DFT results

AlCpI2 adsorbed on Al/Ir-terminated IrAl(110) by RPBE//rev-vdW-DF2 (remark: the same calculation in rev-vdW-DF2 missed its lab check; some starts fell apart, so it may be short-lived) -> adsorption energy (negative if bound) -1.67 eV, formation energy (against Al(s), CH4(g), HI(g) and H2(g)) 2.94 eV
cyclo[CH2CH2CH2CHCH] adsorbed on Cu(111) by r²SCAN+rVV10//rev-vdW-DF2 (remark: the same calculation in rev-vdW-DF2 missed its lab check) -> adsorption energy (negative if bound) -0.83 eV, formation energy (against CH4(g) and H2(g)) 4.59 eV
hexafluorobutadiene adsorbed on hydroxylated monoclinic HfO2(-111), with 2.3 terminal OH and 2.3 bridging OH per nm², non-dissociative adsorption, θ = 0.76 nm⁻² by RPBE-D3//r²SCAN+rVV10 (remark: not checked against measurements; a bond of the surface opens) -> adsorption energy (negative if bound) -0.37 eV
GeH<sub>4</sub> on amorphous Al<sub>2</sub>O<sub>3</sub> bearing 7.2 nm⁻² F, non-dissociative adsorption, θ = 0.90 nm⁻² by ωB97M-V//r²SCAN+rVV10 (remark: not checked against measurements; one small patch, and a learned potential made the glass; the surface is metastable, as it has a lower form) -> adsorption energy (negative if bound) -0.47 eV